orthorhombic B3C22Rb2 in Cmmm, No. 65
functional: r2SCAN
formation energy: -0.07 eV/atom

trigonal Al4C4Zr in P-3m1, No. 164
functional: r2SCAN
shear modulus: 137 GPa
Young's modulus: 329 GPa

LaV3O9 in P21/m
functional: r2SCAN
shear modulus: 21 GPa
Young's modulus: 59 GPa

BeZnPo2 in I-42d, interstitial H
functional: r2SCAN, against HSE06's band edges
defect's donor level, below the conduction-band bottom: 0.84 eV
defect's acceptor level, above the valence-band top: 0.55 eV
defect's deepest level, from the nearer band edge: 0.55 eV
formation energy of interstitial H⁺ at the valence-band top: 1.44 eV

monoclinic CoGe2RhSc2 in P21/m, No. 11, (201) surface
functional: r2SCAN
work function: 3.93 eV

orthorhombic Hf3S4 in Cmmm, No. 65
functional: r2SCAN
shear modulus: 54 GPa
Young's modulus: 140 GPa

monoclinic Mg9O12V2 in C2/m, No. 12
functional: r2SCAN+U
formation energy: -2.90 eV/atom

monoclinic LaTe2 in C2/m, No. 12
functional: r2SCAN
net magnetic moment: 0.00 μB/atom

tetragonal Si3Y in I4/mmm, No. 139
functional: r2SCAN
bulk modulus: 93 GPa

rhombohedral C3GaHf2Ta2 in R-3m, No. 166
functional: r2SCAN
shear modulus: 125 GPa
Young's modulus: 313 GPa

rhombohedral AgCr2Se4 in R-3m, No. 166, (02-27) surface
functional: r2SCAN
work function: 5.57 eV

CsScO2 in I-42d
functional: r2SCAN
net magnetic moment: 0.00 μB/atom

triclinic CsRbSiTe3 in P-1, No. 2
functional: r2SCAN+rVV10
density: 4.17 g/cm³
energy above competing phases: 9 meV/atom
cohesive energy: 3.14 eV/atom

LiNb12C9O6 in P-31m
functional: r2SCAN
density: 6.65 g/cm³
energy above competing phases: 108 meV/atom
cohesive energy: 7.15 eV/atom
states at Fermi level: 0.13 per eV per atom

Rb5Ce2GdS8 in C2/m
functional: r2SCAN+rVV10
remark: the magnetic order is undecided
net magnetic moment: 0.44 μB/atom

NiPdCuIn in Pmmm
functional: r2SCAN
net magnetic moment: 0.00 μB/atom